First-principles data

A niobium-for-hafnium substitution in AlHf₂Ni₂Sb (space group Fdd2) (1/8 substitution) was studied in GGA-PBEsol, where its ΔE_sub equals 1.11 eV.

Within MACE-MPA-0 (machine-learned potential), an aluminum-for-magnesium substitution in MgRh₆W (space group P4/mmm) (1/4 substitution) is found to have a ΔE_sub of -1.04 eV.

Within HSE, a lead-for-molybdenum substitution in ordered W₀.₈Mo₀.₂ (space group I4/m) (1/5 substitution) (remark: doubtful: it includes the strain energy of another functional's geometry) is found to have a ΔE_sub of 3.35 eV.

Within HSE, a rubidium-for-barium substitution (site 2 of 2) in Ba₂Bi₂O₇ (space group Imma) (1/8 substitution) (remark: doubtful: it includes the strain energy of another functional's geometry) is found to have a ΔE_sub of 5.73 eV.

Within HSE, Zr substituting for Al in AlB2 (space group P6/mmm) (1 in 18) (remark: doubtful) is found to have a ΔE_sub of -1.95 eV.

A copper-for-manganese substitution in AlF₅Mn (space group Cmcm) (1/6 substitution) was studied in optPBE-vdW (remark: doubtful: it includes the strain energy of another functional's geometry), where its ΔE_sub equals 2.70 eV.

A molybdenum-for-ruthenium substitution in O₂Ru (space group P4₂/mnm) (1/8 substitution) was studied in GGA-PBEsol, where its ΔE_sub equals -2.47 eV.

Within GGA-PBEsol, an arsenic-for-phosphorus substitution in chalcopyrite GeMgP₂ (1/16 substitution) is found to have a ΔE_sub of 0.16 eV.